Relaxed structures from a DFT study of the reaction O-H* + SiH3Cl → O-SiH3* + HCl (first ligand exchange) on α-cristobalite SiO2(101) with 4.9 single silanols per nm²

They can include metastable forms, forms that only their symmetry keeps from distorting, and reference structures, such as a clean host or a free molecule. Many lattices were held, and may come from another functional. Learned potentials proposed many of the starting structures, and made any amorphous part.

A slab (1 Cl, 19 H, 64 O and 33 Si atoms), relaxed in r2SCAN+rVV10 with the first 40 atoms held:
117
Lattice="12.8567 0 0 -2.0524 12.6918 0 0 0 25" pbc="T T F"
H 7.08 2.814 6
H 3.353 5.987 6
H -0.375 9.16 6
H 8.755 12.333 6
H 1.73 0.184 6.474
H 10.859 3.357 6.474
H 7.132 6.53 6.474
H 3.405 9.703 6.474
O 5.86 1.102 7.332
O 2.133 4.275 7.332
O 11.262 7.448 7.332
O 7.535 10.621 7.332
Si 6.589 2.542 7.355
Si 2.862 5.715 7.355
Si -0.866 8.888 7.355
Si 8.264 12.061 7.355
Si 2.254 0.294 7.843
O 9.266 0.518 7.774
Si 11.383 3.467 7.843
O 5.539 3.691 7.774
Si 7.656 6.64 7.843
O 1.812 6.864 7.774
Si 3.929 9.813 7.843
O 10.942 10.037 7.774
O 0 2.816 7.898
O 9.129 5.989 7.898
O 5.402 9.162 7.898
O 1.675 12.335 7.898
Si 5.232 0.017 8.345
O 2.383 1.84 8.29
Si 1.505 3.19 8.345
O 11.512 5.013 8.29
Si 10.634 6.363 8.345
O 7.785 8.186 8.29
Si 6.907 9.536 8.345
O 4.058 11.358 8.29
O 7.806 2.577 8.414
O 4.078 5.75 8.414
O 0.351 8.923 8.414
O 9.48 12.096 8.414
Si 10.777 11.239 8.847
Si 9.107 1.72 8.853
O 10.409 2.676 8.864
Si 5.377 4.893 8.858
O 6.681 5.847 8.866
Si 1.646 8.067 8.852
O 2.956 9.013 8.869
O -0.772 12.189 8.865
O 5.282 0.628 9.838
O 1.55 3.834 9.821
O 10.664 7.009 9.82
O 6.945 10.145 9.838
O 10.539 10.669 10.335
O 8.924 1.151 10.354
O 5.176 4.349 10.369
O 1.399 7.514 10.35
O 0.12 2.118 11.196
O 9.213 5.322 11.208
O 1.797 11.627 11.248
Si 4.638 0.352 11.289
Si 0.886 3.545 11.257
Si 9.999 6.74 11.26
O 5.498 8.488 11.281
Si 6.311 9.894 11.296
O 3.607 1.553 11.617
O -0.15 4.731 11.603
O 8.98 7.937 11.616
O 5.296 11.107 11.621
Si 9.416 1.362 11.884
Si 5.651 4.518 11.91
Si 1.901 7.662 11.879
Si 11.07 10.849 11.851
O 3.378 7.025 12.01
O -0.317 10.198 11.977
O 10.892 0.75 12.111
O 7.136 3.926 12.114
Si 12.445 1.1 12.35
O 9.522 2.927 12.27
O -1.637 12.409 12.257
O 5.79 0.362 12.425
O 2.047 3.55 12.385
Si 8.682 4.303 12.359
O 5.729 6.07 12.371
O 11.167 6.733 12.378
Si 4.893 7.453 12.363
O 2.029 9.208 12.351
O 7.463 9.892 12.426
Si 1.2 10.598 12.35
Si -0.388 5.853 12.748
O 8.37 0.583 12.836
Si 3.361 2.679 12.754
O 4.624 3.686 12.847
O 0.891 6.843 12.843
Si 8.802 9.05 12.79
O 10.047 10.082 12.829
Si 5.089 12.226 12.775
O -0.186 1.815 13.801
O 8.871 5.017 13.814
O 5.009 8.247 13.788
O 1.309 11.36 13.786
H 0.713 1.759 14.156
O 3.015 1.946 14.169
H 9.773 5.025 14.167
O -0.739 5.125 14.162
O 8.677 8.344 14.237
H 5.023 10.536 14.219
O 4.921 11.497 14.217
H 3.321 1.033 14.26
H -0.446 4.211 14.27
H 8.53 7.391 14.255
H 1.676 10.869 14.535
H 4.784 7.783 14.598
H 5.076 0.272 15.74
Cl 2.879 10.134 16.365
Si 3.479 12.073 16.823
H 4.937 12.09 17.008
H 2.784 12.402 18.085

A slab (1 Cl, 19 H, 64 O and 33 Si atoms), relaxed in r2SCAN+rVV10 with the first 40 atoms held:
117
Lattice="12.8567 0 0 -2.0524 12.6918 0 0 0 25" pbc="T T F"
H 7.08 2.814 6
H 3.353 5.987 6
H -0.375 9.16 6
H 8.755 12.333 6
H 1.73 0.184 6.474
H 10.859 3.357 6.474
H 7.132 6.53 6.474
H 3.405 9.703 6.474
O 5.86 1.102 7.332
O 2.133 4.275 7.332
O 11.262 7.448 7.332
O 7.535 10.621 7.332
Si 6.589 2.542 7.355
Si 2.862 5.715 7.355
Si -0.866 8.888 7.355
Si 8.264 12.061 7.355
Si 2.254 0.294 7.843
O 9.266 0.518 7.774
Si 11.383 3.467 7.843
O 5.539 3.691 7.774
Si 7.656 6.64 7.843
O 1.812 6.864 7.774
Si 3.929 9.813 7.843
O 10.942 10.037 7.774
O 0 2.816 7.898
O 9.129 5.989 7.898
O 5.402 9.162 7.898
O 1.675 12.335 7.898
Si 5.232 0.017 8.345
O 2.383 1.84 8.29
Si 1.505 3.19 8.345
O 11.512 5.013 8.29
Si 10.634 6.363 8.345
O 7.785 8.186 8.29
Si 6.907 9.536 8.345
O 4.058 11.358 8.29
O 7.806 2.577 8.414
O 4.078 5.75 8.414
O 0.351 8.923 8.414
O 9.48 12.096 8.414
Si 9.109 1.721 8.846
Si 10.777 11.239 8.848
O 10.409 2.678 8.865
Si 5.375 4.888 8.851
O 6.678 5.846 8.867
Si 1.652 8.066 8.855
O 2.954 9.023 8.867
O -0.772 12.189 8.866
O 5.285 0.655 9.823
O 1.558 3.846 9.815
O 10.652 6.995 9.83
O 6.876 10.174 9.837
O 8.943 1.126 10.337
O 5.168 4.265 10.327
O 10.55 10.667 10.338
O 1.472 7.503 10.362
O 0.17 2.128 11.207
O 1.848 11.64 11.247
Si 4.649 0.383 11.273
Si 0.917 3.564 11.262
O 9.234 5.337 11.282
Si 10.024 6.75 11.296
O 5.557 8.462 11.315
Si 6.315 9.892 11.327
O 3.597 1.554 11.619
O -0.121 4.744 11.619
O 9.023 7.96 11.662
Si 9.485 1.352 11.846
Si 5.706 4.439 11.846
Si -1.736 10.845 11.841
O 5.265 11.044 11.794
Si 1.973 7.662 11.895
O -0.265 10.188 11.939
O 7.179 3.805 12.013
O 10.953 0.721 12.066
O 3.449 7.043 12.102
O 9.6 2.913 12.222
O 5.834 6.003 12.206
O -1.571 12.404 12.239
Si 12.498 1.089 12.339
O 2.088 9.22 12.336
Si 1.244 10.598 12.327
O 5.829 0.43 12.381
O 2.088 3.585 12.38
Si 8.694 4.248 12.359
O 11.213 6.748 12.392
Si 5.006 7.372 12.384
O 7.528 9.954 12.383
O 8.448 0.572 12.81
Si 3.386 2.695 12.752
O 4.681 3.66 12.832
Si -0.341 5.87 12.767
O 0.939 6.861 12.845
Si 8.84 9.101 12.806
Si 5.107 12.299 12.792
O 10.127 10.079 12.852
O -0.163 1.781 13.803
O 1.355 11.367 13.764
O 8.745 4.845 13.863
O 5.327 7.914 13.879
H 0.735 1.75 14.163
O 3.028 1.975 14.171
H 9.6 5.112 14.22
O -0.653 5.156 14.192
H 3.357 1.075 14.292
H -0.42 4.225 14.283
O 8.665 8.476 14.284
O 4.883 11.809 14.343
H 7.822 8.047 14.469
H 4.611 8.189 14.466
H 1.503 10.815 14.542
H 3.971 10.422 14.916
H 7.395 1.432 15.362
Cl 3.273 9.57 15.644
Si 6.822 0.11 15.685
H 5.387 0.244 16.028
H 5.494 12.143 16.788

A slab (1 Cl, 19 H, 64 O and 33 Si atoms), relaxed in r2SCAN+rVV10 with the first 40 atoms held:
117
Lattice="12.8567 0 0 -2.0524 12.6918 0 0 0 25" pbc="T T F"
H 7.08 2.814 6
H 3.353 5.987 6
H -0.375 9.16 6
H 8.755 12.333 6
H 1.73 0.184 6.474
H 10.859 3.357 6.474
H 7.132 6.53 6.474
H 3.405 9.703 6.474
O 5.86 1.102 7.332
O 2.133 4.275 7.332
O 11.262 7.448 7.332
O 7.535 10.621 7.332
Si 6.589 2.542 7.355
Si 2.862 5.715 7.355
Si -0.866 8.888 7.355
Si 8.264 12.061 7.355
Si 2.254 0.295 7.843
O 9.267 0.518 7.774
Si 11.383 3.467 7.843
O 5.539 3.691 7.774
Si 7.656 6.64 7.843
O 1.812 6.864 7.774
Si 3.929 9.813 7.843
O 10.941 10.037 7.774
O 0 2.816 7.898
O 9.129 5.989 7.898
O 5.402 9.162 7.898
O 1.675 12.335 7.898
Si 5.232 0.017 8.345
O 2.383 1.84 8.29
Si 1.505 3.19 8.345
O 11.512 5.013 8.29
Si 10.634 6.363 8.345
O 7.785 8.186 8.29
Si 6.907 9.536 8.345
O 4.058 11.358 8.29
O 7.806 2.577 8.414
O 4.078 5.75 8.414
O 0.351 8.923 8.414
O 9.481 12.096 8.414
Si 9.106 1.721 8.851
O 10.409 2.675 8.865
Si 5.379 4.891 8.853
O 6.68 5.848 8.865
Si 1.651 8.065 8.853
O 2.954 9.021 8.866
Si 10.782 11.238 8.852
O -0.775 12.196 8.866
O 5.251 0.669 9.817
O 1.522 3.832 9.825
O 10.66 7.014 9.819
O 6.897 10.169 9.833
O 5.19 4.298 10.345
O 1.453 7.485 10.348
O 10.595 10.653 10.346
O 8.923 1.15 10.352
O 9.183 5.357 11.217
O 1.745 11.693 11.23
Si 4.574 0.423 11.255
O 0.081 2.179 11.267
Si 0.857 3.602 11.271
Si 9.971 6.773 11.251
O 5.464 8.543 11.317
Si 6.251 9.958 11.298
O 3.547 1.628 11.582
O -0.164 4.808 11.602
O 8.95 7.979 11.577
O 5.252 11.18 11.645
Si 9.402 1.384 11.881
Si 5.665 4.52 11.879
Si 1.937 7.697 11.881
Si 11.078 10.858 11.88
O 10.867 0.761 12.143
O 7.139 3.914 12.134
O 3.398 7.064 12.12
O -0.303 10.262 12.128
O 9.533 2.951 12.247
O 5.783 6.088 12.232
O 2.072 9.265 12.245
O -1.672 12.428 12.25
O 5.732 0.458 12.38
Si 12.419 1.119 12.382
O 2.018 3.628 12.399
Si 8.681 4.318 12.363
O 11.126 6.791 12.385
Si 4.937 7.456 12.408
O 7.441 9.989 12.398
Si 1.244 10.644 12.368
Si 3.335 2.747 12.737
Si -0.403 5.939 12.741
Si 8.743 9.091 12.742
O 8.348 0.622 12.842
O 4.614 3.731 12.829
O 0.868 6.933 12.83
O 10.035 10.064 12.827
Si 5.014 12.325 12.773
O 8.912 5.014 13.821
O 1.476 11.327 13.83
O -0.209 1.758 13.871
O 5.098 8.045 13.908
O 2.97 2.016 14.149
H 0.715 1.762 14.17
H 9.82 4.977 14.156
O -0.766 5.23 14.164
H 5.997 8.177 14.235
O 8.407 8.359 14.155
H 2.366 11.24 14.2
O 4.659 11.7 14.224
H 3.38 1.161 14.323
H 8.726 7.457 14.279
H -0.313 4.409 14.384
H 9.314 11.929 14.521
H 5.374 11.417 14.812
H 9.945 1.131 15.169
Si 8.596 12.605 15.611
Cl 7.157 11.256 16.276
H 11.533 0.189 16.76

A slab (1 Cl, 19 H, 64 O and 33 Si atoms), relaxed in r2SCAN+rVV10 with the first 40 atoms held:
117
Lattice="12.8567 0 0 -2.0524 12.6918 0 0 0 25" pbc="T T F"
H 7.08 2.814 6
H 3.353 5.987 6
H -0.375 9.16 6
H 8.755 12.333 6
H 1.73 0.184 6.474
H 10.859 3.357 6.474
H 7.132 6.53 6.474
H 3.405 9.703 6.474
O 5.86 1.102 7.332
O 2.133 4.275 7.332
O 11.262 7.448 7.332
O 7.535 10.621 7.332
Si 6.589 2.542 7.355
Si 2.862 5.715 7.355
Si -0.866 8.888 7.355
Si 8.264 12.061 7.355
Si 2.254 0.295 7.843
O 9.267 0.518 7.774
Si 11.383 3.467 7.843
O 5.539 3.691 7.774
Si 7.656 6.64 7.843
O 1.812 6.864 7.774
Si 3.929 9.813 7.843
O 10.941 10.037 7.774
O 0 2.816 7.898
O 9.129 5.989 7.898
O 5.402 9.162 7.898
O 1.675 12.335 7.898
Si 5.232 0.017 8.345
O 2.383 1.84 8.29
Si 1.505 3.19 8.345
O 11.512 5.013 8.29
Si 10.634 6.363 8.345
O 7.785 8.186 8.29
Si 6.907 9.536 8.345
O 4.058 11.358 8.29
O 7.806 2.577 8.414
O 4.078 5.75 8.414
O 0.351 8.923 8.414
O 9.481 12.096 8.414
Si 9.107 1.72 8.849
O 10.408 2.678 8.864
Si 5.379 4.891 8.852
O 6.679 5.849 8.865
Si 1.651 8.065 8.854
O 2.954 9.021 8.866
Si 10.781 11.238 8.854
O -0.774 12.195 8.865
O 5.25 0.66 9.824
O 1.524 3.836 9.822
O 10.653 7.015 9.82
O 6.899 10.174 9.829
O 8.932 1.138 10.345
O 5.194 4.294 10.343
O 1.455 7.489 10.351
O 10.589 10.665 10.353
O 0.048 2.194 11.244
O 9.143 5.4 11.233
O 1.716 11.703 11.235
Si 4.558 0.426 11.257
Si 0.841 3.607 11.26
Si 9.961 6.798 11.256
O 5.429 8.568 11.301
Si 6.233 9.973 11.285
O 3.543 1.644 11.573
O -0.173 4.823 11.579
O 8.965 8.024 11.582
O 5.251 11.214 11.615
Si 9.397 1.402 11.873
Si 5.653 4.533 11.879
Si 1.922 7.706 11.889
Si 11.058 10.89 11.889
O 3.385 7.084 12.146
O -0.331 10.277 12.149
O 10.853 0.78 12.176
O 9.527 2.977 12.194
O 7.123 3.928 12.161
O 5.77 6.107 12.206
O -1.678 12.461 12.245
O 2.044 9.275 12.251
O 5.702 0.45 12.401
Si 12.407 1.148 12.386
O 1.996 3.628 12.394
Si 8.669 4.334 12.365
O 11.116 6.796 12.391
Si 4.93 7.474 12.4
O 7.408 9.997 12.397
Si 1.218 10.655 12.376
Si 3.321 2.759 12.731
Si -0.414 5.936 12.734
Si 8.727 9.13 12.745
O 8.312 0.674 12.83
O 4.592 3.755 12.825
O 0.853 6.935 12.833
O 10.001 10.122 12.843
Si 5.007 12.34 12.758
O 8.925 4.985 13.839
O 1.458 11.339 13.837
O -0.188 1.82 13.85
O 5.134 8.063 13.896
O 2.97 2.022 14.143
H 9.849 4.975 14.135
O -0.775 5.197 14.143
H 0.732 1.788 14.155
H 6.046 8.15 14.205
O 8.378 8.397 14.157
H 2.346 11.238 14.208
O 4.694 11.682 14.209
H 3.369 1.158 14.303
H -0.371 4.338 14.313
H 8.771 7.534 14.328
H 5.433 11.298 14.696
H 10.06 1.938 14.896
Cl 7.834 11.776 15.421
Si 9.446 1.048 15.898
H 7.978 1.19 15.924
H 10.019 1.302 17.236

A slab (1 Cl, 19 H, 64 O and 33 Si atoms), relaxed in r2SCAN+rVV10 with the first 40 atoms held:
117
Lattice="12.8567 0 0 -2.0524 12.6918 0 0 0 25" pbc="T T F"
H 7.08 2.814 6
H 3.353 5.987 6
H -0.375 9.16 6
H 8.755 12.333 6
H 1.73 0.184 6.474
H 10.859 3.357 6.474
H 7.132 6.53 6.474
H 3.405 9.703 6.474
O 5.86 1.102 7.332
O 2.133 4.275 7.332
O 11.262 7.448 7.332
O 7.535 10.621 7.332
Si 6.589 2.542 7.355
Si 2.862 5.715 7.355
Si -0.866 8.888 7.355
Si 8.264 12.061 7.355
Si 2.254 0.295 7.843
O 9.267 0.518 7.774
Si 11.383 3.467 7.843
O 5.539 3.691 7.774
Si 7.656 6.64 7.843
O 1.812 6.864 7.774
Si 3.929 9.813 7.843
O 10.941 10.037 7.774
O 0 2.816 7.898
O 9.129 5.989 7.898
O 5.402 9.162 7.898
O 1.675 12.335 7.898
Si 5.232 0.017 8.345
O 2.383 1.84 8.29
Si 1.505 3.19 8.345
O 11.512 5.013 8.29
Si 10.634 6.363 8.345
O 7.785 8.186 8.29
Si 6.907 9.536 8.345
O 4.058 11.358 8.29
O 7.806 2.577 8.414
O 4.078 5.75 8.414
O 0.351 8.923 8.414
O 9.481 12.096 8.414
Si 9.107 1.72 8.852
O 10.409 2.676 8.864
Si 5.378 4.893 8.856
O 6.682 5.847 8.866
Si 1.651 8.068 8.857
O 2.956 9.019 8.867
Si 10.775 11.238 8.85
O -0.773 12.187 8.867
O 5.268 0.628 9.838
O 1.533 3.828 9.825
O 10.665 7.005 9.822
O 6.932 10.175 9.823
O 10.524 10.667 10.34
O 8.923 1.152 10.353
O 5.182 4.33 10.361
O 1.45 7.529 10.37
O 0.097 2.131 11.226
O 9.192 5.328 11.211
O 5.473 8.496 11.223
O 1.728 11.668 11.249
Si 4.601 0.376 11.283
Si 0.865 3.559 11.263
Si 9.981 6.744 11.254
Si 6.257 9.917 11.26
O 3.591 1.598 11.596
O -0.165 4.757 11.599
O 8.958 7.946 11.587
O 5.236 11.121 11.592
Si 9.392 1.366 11.889
Si 5.646 4.53 11.902
Si 1.906 7.71 11.916
Si 11.027 10.843 11.867
O -0.359 10.202 12.014
O 10.864 0.757 12.141
O 7.125 3.933 12.144
O 3.386 7.116 12.143
O 9.505 2.931 12.276
O 5.747 6.093 12.303
O -1.687 12.401 12.276
O 5.747 0.369 12.425
Si 12.418 1.107 12.374
O 2.024 3.58 12.391
Si 8.673 4.31 12.369
O 11.135 6.749 12.388
Si 4.934 7.485 12.379
O 1.999 9.264 12.369
O 7.414 9.931 12.389
Si 1.153 10.642 12.366
Si 3.345 2.711 12.747
Si -0.403 5.88 12.744
Si 8.726 9.057 12.746
O 8.332 0.586 12.823
O 4.604 3.724 12.844
O 0.864 6.882 12.839
O 9.999 10.053 12.837
Si 5.048 12.231 12.763
O -0.197 1.812 13.827
O 8.905 5.029 13.817
O 5.145 8.215 13.825
O 1.264 11.431 13.786
H 3.298 1.041 14.227
H 0.713 1.774 14.157
O 3.001 1.96 14.152
H 9.811 4.983 14.158
O -0.757 5.149 14.157
H 6.049 8.205 14.171
O 8.379 8.314 14.153
H 4.85 10.534 14.206
O 4.912 11.499 14.204
H -0.423 4.252 14.284
H 8.681 7.401 14.255
H 1.617 10.967 14.56
H 5.146 0.501 15.611
Cl 2.771 10.436 16.462
Si 3.468 12.367 16.774
H 4.923 12.314 16.986
H 4.83 0.16 17.988

A slab (1 Cl, 19 H, 64 O and 33 Si atoms), relaxed in r2SCAN+rVV10 with the first 40 atoms held:
117
Lattice="12.8567 0 0 -2.0524 12.6918 0 0 0 25" pbc="T T F"
H 7.08 2.814 6
H 3.353 5.987 6
H -0.375 9.16 6
H 8.755 12.333 6
H 1.73 0.184 6.474
H 10.859 3.357 6.474
H 7.132 6.53 6.474
H 3.405 9.703 6.474
O 5.86 1.102 7.332
O 2.133 4.275 7.332
O 11.262 7.448 7.332
O 7.535 10.621 7.332
Si 6.589 2.542 7.355
Si 2.862 5.715 7.355
Si -0.866 8.888 7.355
Si 8.264 12.061 7.355
Si 2.254 0.294 7.843
O 9.266 0.518 7.774
Si 11.383 3.467 7.843
O 5.539 3.691 7.774
Si 7.656 6.64 7.843
O 1.812 6.864 7.774
Si 3.929 9.813 7.843
O 10.942 10.037 7.774
O 0 2.816 7.898
O 9.129 5.989 7.898
O 5.402 9.162 7.898
O 1.675 12.335 7.898
Si 5.232 0.017 8.345
O 2.383 1.84 8.29
Si 1.505 3.19 8.345
O 11.512 5.013 8.29
Si 10.634 6.363 8.345
O 7.785 8.186 8.29
Si 6.907 9.536 8.345
O 4.058 11.358 8.29
O 7.806 2.577 8.414
O 4.078 5.75 8.414
O 0.351 8.923 8.414
O 9.48 12.096 8.414
Si 9.106 1.72 8.849
O 10.41 2.674 8.867
Si 5.379 4.891 8.854
O 6.68 5.849 8.865
Si 1.652 8.065 8.852
O 2.954 9.022 8.866
Si 10.781 11.237 8.851
O -0.776 12.197 8.867
O 5.254 0.67 9.818
O 1.52 3.835 9.825
O 10.659 7.017 9.819
O 6.898 10.178 9.829
O 8.915 1.145 10.347
O 5.197 4.297 10.346
O 1.462 7.486 10.348
O 10.598 10.64 10.342
O 9.184 5.376 11.232
O 1.735 11.715 11.238
Si 4.58 0.436 11.259
O 0.084 2.207 11.293
Si 0.866 3.625 11.28
Si 9.975 6.789 11.256
O 5.473 8.555 11.32
Si 6.254 9.973 11.295
O 3.564 1.651 11.586
O -0.145 4.839 11.613
O 8.964 8.003 11.584
O 5.252 11.193 11.642
Si 9.41 1.386 11.869
Si 5.678 4.528 11.878
Si 1.955 7.714 11.876
Si 11.086 10.862 11.872
O 10.875 0.757 12.111
O 7.15 3.916 12.138
O 3.411 7.074 12.122
O -0.299 10.258 12.128
O 9.548 2.955 12.22
O 5.797 6.097 12.216
O 2.092 9.284 12.223
O -1.653 12.437 12.208
O 5.739 0.46 12.385
Si 12.423 1.114 12.372
O 2.033 3.652 12.401
Si 8.693 4.318 12.366
O 11.133 6.809 12.387
Si 4.952 7.463 12.408
O 7.448 10.014 12.39
Si 1.247 10.65 12.366
Si 3.347 2.768 12.742
Si -0.388 5.975 12.747
Si 8.747 9.119 12.743
O 8.36 0.634 12.844
O 4.629 3.748 12.837
O 0.884 6.966 12.836
O 10.038 10.093 12.835
Si 5.027 12.333 12.777
O 8.93 4.985 13.835
O 1.473 11.314 13.837
O -0.228 1.692 13.888
O 5.115 8.037 13.911
H 0.692 1.716 14.192
O 2.977 2.039 14.153
H 9.84 4.951 14.165
O -0.754 5.29 14.18
H 6.014 8.193 14.231
O 8.395 8.4 14.159
H 2.359 11.216 14.214
O 4.704 11.693 14.228
H 8.758 7.522 14.323
H 3.415 1.204 14.351
H -0.173 4.605 14.524
H 8.995 12.067 14.519
H 5.404 11.632 14.893
H 10.043 1.565 15.037
Si 10.603 0.31 15.566
H 11.65 0.554 16.577
Cl 6.993 12.032 16.559

A slab (1 Cl, 19 H, 64 O and 33 Si atoms), relaxed in r2SCAN+rVV10 with the first 40 atoms held:
117
Lattice="12.8567 0 0 -2.0524 12.6918 0 0 0 25" pbc="T T F"
H 7.08 2.814 6
H 3.353 5.987 6
H -0.375 9.16 6
H 8.755 12.333 6
H 1.73 0.184 6.474
H 10.859 3.357 6.474
H 7.132 6.53 6.474
H 3.405 9.703 6.474
O 5.86 1.102 7.332
O 2.133 4.275 7.332
O 11.262 7.448 7.332
O 7.535 10.621 7.332
Si 6.589 2.542 7.355
Si 2.862 5.715 7.355
Si -0.866 8.888 7.355
Si 8.264 12.061 7.355
Si 2.254 0.295 7.843
O 9.267 0.518 7.774
Si 11.383 3.467 7.843
O 5.539 3.691 7.774
Si 7.656 6.64 7.843
O 1.812 6.864 7.774
Si 3.929 9.813 7.843
O 10.941 10.037 7.774
O 0 2.816 7.898
O 9.129 5.989 7.898
O 5.402 9.162 7.898
O 1.675 12.335 7.898
Si 5.232 0.017 8.345
O 2.383 1.84 8.29
Si 1.505 3.19 8.345
O 11.512 5.013 8.29
Si 10.634 6.363 8.345
O 7.785 8.186 8.29
Si 6.907 9.536 8.345
O 4.058 11.358 8.29
O 7.806 2.577 8.414
O 4.078 5.75 8.414
O 0.351 8.923 8.414
O 9.481 12.096 8.414
Si 9.106 1.721 8.849
O 10.409 2.675 8.866
Si 5.379 4.891 8.853
O 6.68 5.849 8.865
Si 1.652 8.066 8.851
O 2.954 9.022 8.867
Si 10.781 11.237 8.85
O -0.775 12.196 8.866
O 5.254 0.666 9.82
O 1.522 3.834 9.825
O 10.66 7.015 9.819
O 6.899 10.174 9.83
O 8.918 1.145 10.347
O 5.195 4.298 10.345
O 1.458 7.485 10.346
O 10.594 10.641 10.341
O 9.19 5.366 11.229
O 1.743 11.704 11.239
Si 4.585 0.426 11.263
O 0.092 2.193 11.285
Si 0.868 3.615 11.279
Si 9.978 6.781 11.257
O 5.478 8.547 11.319
Si 6.257 9.965 11.297
O 3.566 1.638 11.591
O -0.148 4.824 11.614
O 8.963 7.99 11.589
O 5.255 11.184 11.646
Si 9.414 1.381 11.869
Si 5.68 4.523 11.877
Si 1.955 7.703 11.874
Si 11.088 10.855 11.869
O 10.88 0.752 12.111
O 7.152 3.91 12.129
O 3.413 7.063 12.108
O -0.296 10.247 12.112
O 9.55 2.949 12.228
O 5.8 6.092 12.223
O 2.092 9.272 12.231
O -1.65 12.428 12.216
O 5.743 0.451 12.389
Si 12.428 1.107 12.371
O 2.036 3.642 12.399
Si 8.694 4.312 12.364
O 11.138 6.801 12.386
Si 4.951 7.455 12.405
O 7.451 10.004 12.392
Si 1.247 10.64 12.364
Si 3.35 2.76 12.742
Si -0.387 5.961 12.747
Si 8.751 9.109 12.745
O 8.365 0.626 12.842
O 4.631 3.741 12.835
O 0.888 6.95 12.833
O 10.043 10.082 12.832
Si 5.033 12.325 12.78
O 8.924 4.984 13.831
O 1.462 11.306 13.836
O -0.221 1.698 13.882
O 5.099 8.034 13.909
H 0.699 1.715 14.187
O 2.979 2.038 14.157
H 9.831 4.943 14.169
O -0.752 5.276 14.18
H 5.993 8.191 14.239
O 8.404 8.395 14.165
H 2.337 11.188 14.23
O 4.714 11.689 14.233
H 8.761 7.514 14.326
H 3.421 1.206 14.36
H -0.192 4.563 14.5
H 9.045 12.019 14.496
H 5.423 11.593 14.884
H 10.035 1.47 15.076
Si 10.629 0.216 15.57
Cl 7.051 11.867 16.538
H 11.672 0.463 16.582

A slab (18 H, 64 O and 33 Si atoms), relaxed in r2SCAN+rVV10 with the first 40 atoms held:
115
Lattice="12.8567 0 0 -2.0524 12.6918 0 0 0 25" pbc="T T F"
H 7.08 2.814 6
H 3.353 5.987 6
H -0.375 9.16 6
H 8.755 12.333 6
H 1.73 0.184 6.474
H 10.859 3.357 6.474
H 7.132 6.53 6.474
H 3.405 9.703 6.474
O 5.86 1.102 7.332
O 2.133 4.275 7.332
O 11.262 7.448 7.332
O 7.535 10.621 7.332
Si 6.589 2.542 7.355
Si 2.862 5.715 7.355
Si -0.866 8.888 7.355
Si 8.264 12.061 7.355
Si 2.254 0.295 7.843
O 9.267 0.518 7.774
Si 11.383 3.467 7.843
O 5.539 3.691 7.774
Si 7.656 6.64 7.843
O 1.812 6.864 7.774
Si 3.929 9.813 7.843
O 10.941 10.037 7.774
O 0 2.816 7.898
O 9.129 5.989 7.898
O 5.402 9.162 7.898
O 1.675 12.335 7.898
Si 5.232 0.017 8.345
O 2.383 1.84 8.29
Si 1.505 3.19 8.345
O 11.512 5.013 8.29
Si 10.634 6.363 8.345
O 7.785 8.186 8.29
Si 6.907 9.536 8.345
O 4.058 11.358 8.29
O 7.806 2.577 8.414
O 4.078 5.75 8.414
O 0.351 8.923 8.414
O 9.481 12.096 8.414
Si 10.775 11.238 8.85
Si 9.107 1.72 8.854
O 10.409 2.676 8.864
Si 5.38 4.894 8.852
O 6.682 5.849 8.865
Si 1.651 8.066 8.854
O 2.954 9.021 8.866
O -0.772 12.187 8.868
O 5.24 0.626 9.844
O 1.533 3.827 9.826
O 10.67 7.011 9.819
O 6.936 10.181 9.82
O 10.526 10.664 10.338
O 8.925 1.153 10.355
O 5.192 4.329 10.355
O 1.458 7.494 10.355
O 0.111 2.122 11.231
O 9.218 5.324 11.207
O 5.456 8.522 11.214
Si 4.599 0.397 11.308
Si 0.865 3.557 11.264
Si 9.993 6.747 11.253
Si 6.257 9.931 11.256
O 1.733 11.686 11.307
O -0.172 4.749 11.599
O 8.96 7.94 11.588
O 5.249 11.145 11.59
O 3.604 1.625 11.651
Si 9.404 1.361 11.89
Si 5.678 4.553 11.885
Si 1.924 7.686 11.895
Si 11.034 10.832 11.865
O -0.354 10.182 12.007
O 10.877 0.747 12.131
O 7.148 3.938 12.132
O 3.405 7.091 12.133
O 9.524 2.926 12.278
O 5.794 6.12 12.263
O 2.022 9.246 12.307
O -1.674 12.388 12.278
O 5.763 0.401 12.432
Si 12.43 1.094 12.374
O 2.021 3.592 12.395
Si 8.697 4.308 12.365
O 11.15 6.76 12.384
Si 4.947 7.491 12.365
O 7.414 9.929 12.387
Si 1.158 10.609 12.372
Si -0.395 5.881 12.741
Si 8.726 9.054 12.744
O 8.35 0.584 12.832
Si 3.363 2.773 12.771
O 4.627 3.778 12.84
O 0.883 6.869 12.829
O 10.003 10.046 12.835
Si 5.053 12.243 12.77
O -0.193 1.792 13.831
O 8.923 5.029 13.813
O 5.164 8.203 13.818
O 1.245 11.263 13.837
H 0.708 1.739 14.182
O 3.016 2.127 14.224
H 9.825 4.977 14.162
O -0.754 5.16 14.158
H 6.069 8.175 14.163
O 8.375 8.313 14.151
H 4.939 10.548 14.225
O 4.856 11.51 14.199
H -0.397 4.275 14.305
H 8.688 7.405 14.259
H 3.673 1.567 14.654
Si 1.723 11.336 15.397
H 2.372 12.653 15.621
H 2.668 10.247 15.718
H 0.525 11.245 16.261
